| Compound | Symmetry | Functional | Result |
|---|---|---|---|
| Ag3 Mg2 Y1 | P4/mmm | DFT (r2SCAN) | resistivity × MFP, worst axis 13.7 ×10⁻¹⁶ Ω m² |
| Ga3 Pd2 Rh1 Sc3 | P$\bar{6}$2m | DFT (r2SCAN) | resistivity × MFP, worst axis 18.3 ×10⁻¹⁶ Ω m² |
| Au1 Ba1 I6 | P$\bar{1}$ | r2SCAN+rVV10 | resistivity × MFP, worst axis 476 ×10⁻¹⁶ Ω m² |
| Mg1 N1 Zr2 | R3m | DFT (r2SCAN) | resistivity × MFP, worst axis 20.6 ×10⁻¹⁶ Ω m² |
| Ga3 Pd1 Ru2 Sc3 | P$\bar{6}$2m | DFT (r2SCAN) | resistivity × MFP, worst axis 22.1 ×10⁻¹⁶ Ω m² |
| Hf5 S8 | C2/m | DFT (r2SCAN) | resistivity × MFP, worst axis 108 ×10⁻¹⁶ Ω m² |
| Co1 P1 Ru1 | Pnma | DFT (r2SCAN) | resistivity × MFP, worst axis 26.4 ×10⁻¹⁶ Ω m²; transport spin polarization 46 % |
| Ca2 Rh2 Zn3 | C2/m | DFT (r2SCAN) | resistivity × MFP, worst axis 22.1 ×10⁻¹⁶ Ω m² |
| Co1 Fe1 P2 V2 | Pmc2$_1$ | DFT (r2SCAN) | resistivity × MFP, worst axis 148 ×10⁻¹⁶ Ω m² |
| In6 Sc5 | Immm | DFT (r2SCAN) | resistivity × MFP, worst axis 32.4 ×10⁻¹⁶ Ω m²; transport spin polarization -26 % |
| Ca3IrIn3Ge2 | P-62m | DFT (r2SCAN) | resistivity × MFP, worst axis 20.2 ×10⁻¹⁶ Ω m² |
| Au1 Pd2 V1 | Cmcm | DFT (r2SCAN) | resistivity × MFP, worst axis 27.1 ×10⁻¹⁶ Ω m² |
| Ho2RhIn8 | P4/mmm | DFT (r2SCAN) | resistivity × MFP, worst axis 27.5 ×10⁻¹⁶ Ω m² |
| Ag1 Ni3 Zn4 | R$\bar{3}$m | DFT (r2SCAN) | resistivity × MFP, worst axis 8.63 ×10⁻¹⁶ Ω m² |
| Fe1 Ir2 Pt1 | P2/m | DFT (r2SCAN) | resistivity × MFP, worst axis 14.1 ×10⁻¹⁶ Ω m² |
| Au2 In2 Sr1 | Pnma | DFT (r2SCAN) | resistivity × MFP, worst axis 28.7 ×10⁻¹⁶ Ω m² |
| Se4 Sn1 Ti1 | C2/m | r2SCAN+rVV10 | resistivity × MFP, worst axis 78.6 ×10⁻¹⁶ Ω m² |
| Nb5 Ta4 Zr1 | P4/mmm | DFT (r2SCAN) | resistivity × MFP, worst axis 12.0 ×10⁻¹⁶ Ω m² |
| Sc4AgAl3 | P4/mmm | DFT (r2SCAN) | resistivity × MFP, worst axis 29.5 ×10⁻¹⁶ Ω m² |
| Al1 Co2 Gd2 | Immm | DFT (r2SCAN) | resistivity × MFP, worst axis 23.5 ×10⁻¹⁶ Ω m²; transport spin polarization -28 % |
| La3Sc2Se7 | C2/m | r2SCAN+rVV10 | resistivity × MFP, worst axis 472 ×10⁻¹⁶ Ω m² |
| Mg5PdAl | P4/mmm | DFT (r2SCAN) | resistivity × MFP, worst axis 14.7 ×10⁻¹⁶ Ω m² |
| C1 La2 Mg1 Sb1 | P4/mmm | DFT (r2SCAN) | resistivity × MFP, worst axis 27.7 ×10⁻¹⁶ Ω m² |
| Co2 Ir2 Ti1 Zn2 Zr1 | P$\bar{4}$m2 | DFT (r2SCAN) | resistivity × MFP, worst axis 37.3 ×10⁻¹⁶ Ω m² |
| Ag1 Ga3 Y2 Zn4 | P$\bar{4}$m2 | DFT (r2SCAN) | resistivity × MFP, worst axis 18.4 ×10⁻¹⁶ Ω m² |
| Ga1 In1 La1 | P3m1 | DFT (r2SCAN) | resistivity × MFP, worst axis 22.5 ×10⁻¹⁶ Ω m² |
| LaPtZnGe2 | I-4m2 | DFT (r2SCAN) | resistivity × MFP, worst axis 23.7 ×10⁻¹⁶ Ω m² |
| Pd3 Zn10 | Cm | DFT (r2SCAN) | resistivity × MFP, worst axis 16.3 ×10⁻¹⁶ Ω m² |
| Ca3 Cu2 Zn7 | R$\bar{3}$m | DFT (r2SCAN) | resistivity × MFP, worst axis 14.1 ×10⁻¹⁶ Ω m² |
| Ga2 In3 Mg8 | Cmmm | DFT (r2SCAN) | resistivity × MFP, worst axis 27.3 ×10⁻¹⁶ Ω m² |
| Cu1 Sc3 Te2 Y3 | P$\bar{6}$2m | DFT (r2SCAN) | resistivity × MFP, worst axis 55.7 ×10⁻¹⁶ Ω m² |
| Br5 Np2 O2 | C2/m | r2SCAN+U | resistivity × MFP, worst axis 675 ×10⁻¹⁶ Ω m²; transport spin polarization 100 % |